Simulation summary

Compound & Symmetry & Case & Theory & Remark & Result \\
\hline
D022 TaPd3 & I4/mmm & - & WC & - & N(E) within ~0.2 eV of EF 0.356 states/eV per atom; Fermi-surface average of vF 5.340 10⁵ m/s \\
LiRh & P-6m2, #187 & - & PBEsol+SOC & - & N(E) within ~0.2 eV of EF 0.777 states/eV per atom; Fermi-surface average of vF 4.078 10⁵ m/s \\
CoNi2CuAl4 & Pmmm, #47 & - & GGA-PBEsol & - & N(E) within ~0.2 eV of EF 0.458 states/eV per atom \\
FeBr2 & - & nanosheet, +3% biaxial strain in its plane & GGA-PBEsol & - & N(E) within ~0.2 eV of EF 0.990 states/eV per atom; near-EF spin polarization -100 %; max. atomic spin moment ms 3.466 Bohr magnetons; ΔE vs. the undeformed cell 9.942 meV/atom; avg. in-plane σ2D (tension > 0) 1.350 N/m \\
rock-salt InN & - & - & vdW-DF-C09 & doubtful & N(E) within ~0.2 eV of EF 0.021 states/eV per atom \\
ordered TiSi0.5Ge0.5 & P2/m, #10 & +1.5% biaxial strain in the (001) plane & GGA-PBEsol & - & N(E) within ~0.2 eV of EF 0.569 states/eV per atom; ΔE vs. the undeformed cell 5.364 meV/atom; average of the two in-plane principal stresses (tension taken as positive) 3.756 GPa \\
Au2CuInSn4 & P2/m & - & rev-vdW-DF2 & - & N(E) within ~0.2 eV of EF 0.428 states/eV per atom \\
CoNiTe2 & P-3m1, #164 & -1% uniaxial strain along [0001] & WC & - & N(E) within ~0.2 eV of EF 0.780 states/eV per atom; Fermi-surface average of vF 3.392 10⁵ m/s \\